When ferroelectric TaLiO$_{3}$ is calculated with r²SCAN, the average electronic part of the relative permittivity is 4.628, the direction-averaged n(0) is 2.151 and the extraordinary minus ordinary refractive index is 0.009. Experiment gives it an electronic permittivity of 4.75 (single crystal, at 500 nm, along c, square of index near 500 nm, not long-wavelength limit), a refractive index of 2.18 and a size of the birefringence of 0.006 (single crystal, at 589 nm).